Calculated properties

rMS-RPBEl run on HgSnS (P21/m), (010) surface, 11.9 Å film (remark: doubtful: the gap is so narrow that the bands may be crossed or inverted) finished: computed smallest valence-to-conduction band gap at the same k-point = 0.429 eV
DFT (PBEsol) run on NbRhNi8Al2 (P4/mmm) finished: density of states within about 0.4 eV of the Fermi energy = 0.908 states/eV per atom
r2SCAN+D3(BJ) run on TiCu2Al (Fm-3m), Nb substituting for Cu, 1 in 16 finished: substitution energy = 1.33 eV
r2SCAN meta-GGA run on zircon-type BiVO4, hafnium atom occupying a vanadium lattice site, Hf doping level: 25% (remark: doubtful) finished: total magnetic moment per cell = 0.259 μ_B, maximum local spin moment = 0.034 μ_B
r2SCAN meta-GGA run on BaIrNiCu (R3m), (11-20)-oriented surface, slab thickness = 4.2 Å (remark: doubtful) finished: electron work function = 3.79 eV
r2SCAN meta-GGA run on RuAuZn2 (P4/mmm), neutral gold on the ruthenium site, 32-atom simulation cell finished: density of states within about 0.4 eV of the Fermi energy = 0.320 states/eV per atom
DFT (PBEsol) run on HfNb2B4 (Immm) finished: atomic volume = 10.6 Å³ per atom
HSE06+D3(BJ) run on Ca2AuN (Cmcm) finished: computed VBM–CBM gap = 0.00 eV
HSE06 hybrid DFT run on LaGe2TaO8 (I-4), yttrium atom occupying a lanthanum lattice site, on 1 of 4 sublattice sites finished: computed maximum bandgap in the neighbourhood of the Fermi energy = 4.890 eV, computed HOMO-LUMO gap = 4.890 eV
r2SCAN+rVV10 run on TaRu5Al4 (P4/mmm), copper atom occupying a ruthenium lattice site (next to 4 Al, 6 Ru and 4 Ta), on 1 of 20 sublattice sites finished: substitution energy = 1.25 eV
GAM run on WPt12 (Im-3), (001)-oriented surface, slab thickness = 3.7 Å finished: electron work function = 5.19 eV
DFT (PBEsol) run on RaPo3 (P4/mbm), (100)-oriented surface, slab thickness = 12.3 Å finished: VBM depth below vacuum = 4.65 eV